| Crystal | Symmetry | Theory | Calculated E_g^dir [eV] |
|---|---|---|---|
| rhombohedral Ba2SrReO6 | #148 | HSE | 1.40 |